crystal, space group, theory, remark, energy of mixing from Sn4S5Se3 and Ge4S5Se3 in the Cm structure [meV/atom]
monoclinic ordered Sn₀.₅Ge₀.₅S₁.₂₅Se₀.₇₅, No. 8, SCAN, doubtful: it includes the strain energy of another functional's geometry, 7.134